DFT results

| Crystal | Space group | Functional | Result |
|---|---|---|---|
| tetragonal Ti5Zn2Sn | I4/mmm | r²SCAN | interband ε2 (0.5 eV) 46; interband ε2 (0.75 eV) 47; interband ε2 (1 eV) 41; interband ε2 (1.25 eV) 28; interband ε2 (1.5 eV) 24; interband ε2 (2 eV) 18 |
| cubic Sc2PtCu | Fm-3m | r²SCAN | interband ε2 (0.5 eV) 79; interband ε2 (0.75 eV) 49; interband ε2 (1 eV) 21; interband ε2 (1.25 eV) 9.7; interband ε2 (1.5 eV) 6.0; interband ε2 (2 eV) 5.2 |
| NbNi3Si2 | C2/m | r²SCAN | interband ε2 (0.5 eV) 67; interband ε2 (0.75 eV) 43; interband ε2 (1 eV) 33; interband ε2 (1.25 eV) 26; interband ε2 (1.5 eV) 23; interband ε2 (2 eV) 20 |
| Mo2Rh3Zn | P4/mmm | r²SCAN | interband ε2 (3 eV) 23; interband ε2 (5 eV) 8.9 |
| orthorhombic BaPd2Zn | Pmmn | r²SCAN | interband ε2 (3 eV) 8.8; interband ε2 (5 eV) 3.8 |
| tetragonal YCoSn3 | I4mm | r²SCAN | interband ε2 (3 eV) 20; interband ε2 (5 eV) 9.4 |
| monoclinic CaMg3Ir | P2_1/m | r²SCAN | interband ε2 (3 eV) 7.8; interband ε2 (5 eV) 3.2 |
| hexagonal Mg5Au | P-62m | r²SCAN | interband ε2 (3 eV) 5.1; interband ε2 (5 eV) 1.5 |
| cubic RhInBi | F-43m | r²SCAN | interband ε2 (3 eV) 7.5; interband ε2 (5 eV) 12 |
| cubic NiPdCuZn | F-43m | r²SCAN | interband ε2 (3 eV) 8.8; interband ε2 (5 eV) 4.9 |
| tetragonal Ca3Au2Ga | P4/mmm | r²SCAN | interband ε2 (0.5 eV) 73; interband ε2 (0.75 eV) 32; interband ε2 (1 eV) 15; interband ε2 (1.25 eV) 9.1; interband ε2 (1.5 eV) 8.9; interband ε2 (2 eV) 4.6 |
| tetragonal Mn5Co4Ru | P4/mmm | r²SCAN | interband ε2 (3 eV) 24; interband ε2 (5 eV) 7.1 |